Simulation summary

Pb3SeTe2(11-20) slab [P-3m1, trigonal], 9.1 Å film
functional: DFT (PBE)
surface energy: 0.22 J/m2

1T-NiTe2 [P-3m1], (10-10) surface, 6.6 Å film
functional: DFT-LDA
remark: doubtful: it includes the strain energy of another functional's geometry
surface energy: 0.72 J/m2

ordered RuP0.5Sb0.5(100) slab [Pmn21, orthorhombic], 6.3 Å film
functional: DFT (PBEsol)
remark: doubtful: it includes the strain energy of another functional's geometry
surface energy: 1.46 J/m2

PbSnSSe(11-20) slab [R3m, rhombohedral], 8.4 Å film
functional: DFT-LDA
remark: doubtful: it includes the strain energy of another functional's geometry
surface energy: 0.39 J/m2

Sr2TiSnO6(100) slab [I4/m, tetragonal], 8.5 Å film
functional: DFT (PBE)
surface energy: 0.96 J/m2

IrCo2Al(010) slab [Immm, orthorhombic], 8.2 Å film
functional: DFT (PBEsol)
surface energy: 2.14 J/m2

FeB [Pnma], (001) surface, 7.9 Å film
functional: DFT (PBEsol)
surface energy: 3.34 J/m2

α-Ta(110) slab, 13.9 Å film
functional: MACE-MPA-0 (machine-learned potential)
surface energy: 2.21 J/m2
expt.: Ta (Im-3m): mean surface energy 2.5 J/m² (at the melting point)

CoAgCu(010) slab [P21/m, monoclinic], 5.4 Å film
functional: DFT (PBE)
surface energy: 1.23 J/m2

LaPtGe [I41md], (110) surface, 4.5 Å film
functional: PET-OMat-S (machine-learned potential)
surface energy: 0.90 J/m2

InAlO3(10-10) slab [P63/mmc, hexagonal], 11.3 Å film
functional: DFT (PBEsol)
surface energy: 1.12 J/m2

In3Ga2P4As(010) slab [Imm2, orthorhombic], 6.1 Å film
functional: DFT (PBEsol)
surface energy: 0.76 J/m2

K2Au3(100) slab [Immm, orthorhombic], 4.8 Å film
functional: DFT (PBE)
remark: doubtful: it includes the strain energy of another functional's geometry
surface energy: 0.34 J/m2

CuVOTe(100) slab [P4/nmm, tetragonal], 3.6 Å film
functional: CHGNet 0.3.0 (machine-learned potential)
surface energy: 0.36 J/m2

TaPbSe2(11-20) slab [P-6m2, hexagonal], 10.2 Å film
functional: DFT-LDA
surface energy: 1.08 J/m2

C54 TiSi2(001) slab [Fddd, orthorhombic], 17.0 Å film
functional: PET-MAD-S 1.6 (machine-learned potential)
surface energy: 1.94 J/m2

ordered Mg0.5Cd0.5Se(11-20) slab [P3m1, trigonal], 4.3 Å film
functional: DFT (PBE)
surface energy: 0.28 J/m2

thortveitite-type In2Ge2O7(110) slab, 10.6 Å film
functional: PET-OMat-S (machine-learned potential)
surface energy: 0.77 J/m2

ScYAlN3(11-20) slab [P3m1, trigonal], 4.7 Å film
functional: DFT (PBEsol)
remark: doubtful: it includes the strain energy of another functional's geometry
surface energy: 2.59 J/m2

ZrBrCl [P4/nmm], (100) surface, 9.3 Å film
functional: PET-MAD-S 1.6 (machine-learned potential)
surface energy: -0.44 J/m2

CoNiCu(010) slab [Imm2, orthorhombic], 9.0 Å film
functional: DFT (PBE)
surface energy: 2.05 J/m2

ordered In0.4Al0.6As(11-20) slab [R3m, rhombohedral], 6.2 Å film
functional: DFT (PBEsol)
surface energy: 0.70 J/m2

HfZr2CN2 [Immm], (001) surface, 9.8 Å film
functional: vdW-DF-cx
remark: doubtful: it includes the strain energy of another functional's geometry
surface energy: 2.85 J/m2

Ru2B3 [P63/mmc], (10-10) surface, 5.0 Å film
functional: r²SCAN+D3(BJ)-ATM
surface energy: 2.91 J/m2